crystal	case	functional	remark	result
wurtzite GaN with 33.3% Zn and 16.7% Nb on the cation sublattice	fully relaxed, one Ga24Zn16Nb8N48 SQS, lowest unconstrained polarization switching pathway found for 48 f.u.	DFT-r2SCAN	not checked against measurements	polarization reversal barrier 52.9 meV per formula unit
polar orthorhombic (Pca21) ZrO2 with Ti on 6.25% of the cation sites	(111) film at -2% biaxial strain, one quasi-random Zr30Ti2O64 cell, lowest unconstrained path found for polarization reversal in 32 formula units	DFT (LDA)	not checked against measurements	polarization reversal barrier 22.4 meV per formula unit
wurtzite AlN with Zn on 2.08% of the cation sites and O on 2.08% of the anion sites	stress-free, one quasi-random Al47ZnN47O cell, uniform polarization reversal through the layered hexagonal structure	DFT-r2SCAN	not checked against measurements	polarization reversal barrier 234.6 meV per formula unit; reaction energy of polarization switching, E_final − E_initial, without dopant rearrangement 0.0 meV per formula unit
wurtzite AlN doped with 33.3% Gd on the cation sites	(0001)-oriented film at +3% biaxial strain, single Al32Gd16N48 special quasirandom structure, lowest unconstrained polarization-switching path found for 48 formula units	DFT-PBEsol	not checked against measurements	polarization reversal barrier 34.0 meV per formula unit
polar orthorhombic (Pca21) ZrO2 with Sc on 6.25% of the cation sites, compensating vacancies on 1.56% of the O sites and uncompensated vacancies on 1.56% of the O sites	stress-free, one quasi-random Zr30Sc2O62 cell, lowest unconstrained path found for polarization reversal in 32 formula units	DFT-PBEsol	not checked against measurements; a path that begins at a vacancy wasn't tried	polarization reversal barrier 34.3 meV per formula unit
polar orthorhombic (Pca21) Hf0.5Zr0.5O2	(001) film, -1% biaxial strain, Hf16Zr16O64 SQS cell, homogeneous polarization switching with polar and spacer layers interchanged	DFT-r2SCAN	not checked against measurements	polarization reversal barrier 64.3 meV per formula unit; spontaneous polarisation along c, taken as half the switched charge 55.5 μC/cm2
wurtzite Al0.67Sc0.33N with B on 16.7% of the cation sites	stress-free, one quasi-random Al24Sc16B8N48 cell, lowest unconstrained path found for polarization reversal in 48 formula units	DFT-r2SCAN	not checked against measurements	polarization reversal barrier 56.4 meV per formula unit
polar orthorhombic (Pca21) ZrO2 with Sr on 3.12% of the cation sites and compensating vacancies on 1.56% of the O sites	(001) film at -1% biaxial strain, one quasi-random Zr31SrO63 cell, uniform polarization reversal through the tetragonal structure	DFT-r2SCAN	not checked against measurements	polarization reversal barrier 39.6 meV per formula unit; reaction energy of polarization switching, E_final − E_initial, without dopant rearrangement 27.2 meV per formula unit; spontaneous polarisation along c, taken as half the switched charge 49.6 μC/cm2
polar orthorhombic (Pca21) HfO2	(001)-oriented film at -3% biaxial strain, lowest unconstrained polarization-switching path found for 32 formula units	r2SCAN+rVV10	not checked against measurements; the path passes a structure below both polar states	polarization reversal barrier 29.8 meV per formula unit
Pca2₁ Hf0.5Zr0.5O2 with 6.25% Y on cation sites, compensated by vacancies on 1.56% of O sites	(001)-oriented film at -1% biaxial strain, single Hf15Zr15Y2O63 special quasirandom structure, lowest unconstrained polarization-switching path found for 32 formula units	DFT-PBEsol	not checked against measurements	polarization reversal barrier 29.8 meV per formula unit
Pca2₁ ZrO2 with Y on 3.12% and Ta on 3.12% of the cation sites	fully relaxed, one Zr30YTaO64 SQS, lowest unconstrained polarization switching pathway found for 32 f.u.	r2SCAN+rVV10	not checked against measurements	polarization reversal barrier 33.7 meV per formula unit
Pca2₁ ZrO2 with 6.25% Sc on cation sites, compensated by vacancies on 1.56% of O sites	(111)-oriented film at -2% biaxial strain, single Zr30Sc2O63 special quasirandom structure, lowest unconstrained polarization-switching path found for 32 formula units	r2SCAN+rVV10	not checked against measurements; its saddle is one of uniform reversal	polarization reversal barrier 17.3 meV per formula unit
wurtzite ZnO with 4.17% Na and 4.17% Sc on the cation sublattice	fully relaxed, one Zn44Na2Sc2O48 SQS, lowest unconstrained polarization switching pathway found for 48 f.u.	DFT-PBEsol	not checked against measurements	polarization reversal barrier 55.2 meV per formula unit
wurtzite GaN doped with 16.7% Lu on the cation sites	+3% biaxially strained (0001) film, disorder represented by a single Ga40Lu8N48 SQS, concerted polarization flip through the flat-layered hexagonal structure	DFT-r2SCAN	not checked against measurements	polarization reversal barrier 321.5 meV per formula unit; reaction energy of polarization switching, E_final − E_initial, without dopant rearrangement 0.1 meV per formula unit; spontaneous polarisation along c, taken as half the switched charge 110.0 μC/cm2
wurtzite GaN doped with 25% Sc on the cation sites	+3% biaxially strained (0001) film, disorder represented by a single Ga36Sc12N48 SQS, concerted polarization flip through the flat-layered hexagonal structure	r2SCAN+rVV10	not checked against measurements	polarization reversal barrier 237.3 meV per formula unit; reaction energy of polarization switching, E_final − E_initial, without dopant rearrangement 2.7 meV per formula unit
ferroelectric orthorhombic phase of ZrO2 with 6.25% Ce on cation sites, the dopants filling neighbouring cation layers perpendicular to [010] one after another	Zr30Ce2O64 cell at zero stress, coherent polarization reversal in which polar layers become spacers and vice versa	r2SCAN+rVV10	not checked against measurements	polarization reversal barrier 34.0 meV per formula unit; reaction energy of polarization switching, E_final − E_initial, without dopant rearrangement -0.1 meV per formula unit; spontaneous polarisation along c, taken as half the switched charge 51.3 μC/cm2